{"compound": "Ca2HfRuO6", "space_group": "#12", "method": "GGA-PBE", "average distance from the Ca site to its 12 nearest neighbors [Å]": 2.820}
{"compound": "ordered Ba0.5Ca0.5TiO3", "space_group": "#8", "method": "r²SCAN", "average distance from the Ca site to its 12 nearest neighbors [Å]": 2.751}